r²SCAN+rVV10 run on silicon-rich a-SiN:H ([H] = 13 at.%, cell composition Si52N56H16), reaction Si-N + NH3 → Si-NH2 + H-N of one molecule with one Si-N bond, at one 1.75 Å bond picked for a low transition state, with the attacked Si bonded to 3 N and 1 Si, and the leaving N to 1 H and 2 Si at angles of 109° and 123° to the bond (remark: the glass is a bond-switching model) finished: zero-point vibrational energy correction for the pre-reactive complex with respect to the separated molecule and glass = 0.15 eV
r²SCAN+rVV10 run on hydrogenated amorphous silicon nitride (SiN:H) with 20% H (modelled as Si44N62H26), reaction Si-N + NH3 → Si-NH2 + H-N of one molecule with one Si-N bond, at one 1.79 Å bond picked for a low transition state and for a low product, with the attacked Si bonded to 1 H and 3 N, and the leaving N to 1 H and 2 Si at angles of 109° and 136° to the bond (remark: the glass is a bond-switching model; includes a lasting rearrangement of the glass) finished: zero-point vibrational energy correction for the pre-reactive complex with respect to the separated molecule and glass = 0.09 eV, change in zero-point energy from the isolated gas molecule and empty glass to the transition state = -0.01 eV, zero-point contribution to the energy of reaction (referenced to the isolated molecule and pristine glass) = 0.12 eV
r²SCAN+rVV10 run on carbon-doped oxide (SiCOH) with one CH3 per Si (amorphous Si22C22O33H66 model), reaction Si-O + HBr → Si-Br + H-O of one molecule with one Si-O bond, at one 1.63 Å bond picked as typical, with the attacked Si bonded to 3 O and 1 C, and the leaving O to 2 Si at an angle of 148° to the bond (remark: the glass is a bond-switching model) finished: zero-point vibrational energy correction for the pre-reactive complex with respect to the separated molecule and glass = 0.05 eV, zero-point contribution to the energy of reaction (referenced to the isolated molecule and pristine glass) = 0.13 eV
r²SCAN+rVV10 run on hydrogenated amorphous Si network (H12Si108) in which 10% of the atoms are H, reaction Si-Si + HF → Si-F + H-Si of one molecule with one Si-Si bond, at one 2.37 Å bond picked as typical, with the attacked Si bonded to 4 Si, and the leaving Si to 4 Si at angles of 90°, 96° and 116° to the bond (remark: a learned potential made the glass; some cells of the glass have a lower form) finished: zero-point vibrational energy correction for the pre-reactive complex with respect to the separated molecule and glass = 0.02 eV, zero-point contribution to the energy of reaction (referenced to the isolated molecule and pristine glass) = 0.02 eV
r²SCAN+rVV10 run on amorphous SiBCN (hydrogen content 8 at.%, cell composition Si28B24N54C8H10), reaction Si-C + H2O → Si-OH + H-C of one molecule with one Si-C bond, at one 1.9 Å bond picked as typical, with the attacked Si bonded to 2 N and 2 C, and the leaving C to 2 B and 2 Si at angles of 95°, 115° and 130° to the bond (remark: the glass is a bond-switching model; this glass's gap and easiest reactions may be those of defects) finished: zero-point vibrational energy correction for the pre-reactive complex with respect to the separated molecule and glass = 0.11 eV
r²SCAN+rVV10 run on Si40C44H60 model of a-SiC:H at 42 at% H, reaction Si-C + HF → Si-F + H-C of one molecule with one Si-C bond, at one 1.9 Å bond picked for a low transition state, with the attacked Si bonded to 4 C, and the leaving C to 4 Si at angles of 86°, 121° and 122° to the bond (remark: the glass is a bond-switching model) finished: zero-point vibrational energy correction for the pre-reactive complex with respect to the separated molecule and glass = 0.05 eV, change in zero-point energy from the isolated gas molecule and empty glass to the transition state = -0.02 eV, zero-point contribution to the energy of reaction (referenced to the isolated molecule and pristine glass) = 0.10 eV
r²SCAN+rVV10 run on phosphosilicate glass (PSG) with P:Si = 1:8 (Si32P4O74 model), reaction Si-O + H2 → Si-H + H-O of one molecule with one Si-O bond, at one 1.63 Å bond picked for a low product, with the attacked Si bonded to 4 O, and the leaving O to 2 Si at an angle of 156° to the bond (remark: the glass is a bond-switching model) finished: zero-point vibrational energy correction for the pre-reactive complex with respect to the separated molecule and glass = 0.15 eV, change in zero-point energy from the isolated gas molecule and empty glass to the transition state = 0.13 eV, zero-point contribution to the energy of reaction (referenced to the isolated molecule and pristine glass) = 0.25 eV
r²SCAN+rVV10 run on amorphous phase of Hf2Si2O5N2, reaction Hf-O + H2O → Hf-OH + H-O of one molecule with one Hf-O bond, at one 1.96 Å bond picked for a low product, with the attacked Hf bonded to 6 O, and the leaving O to 2 Hf at an angle of 147° to the bond (remark: a learned potential made the glass; other bonds change too) finished: zero-point vibrational energy correction for the pre-reactive complex with respect to the separated molecule and glass = 0.10 eV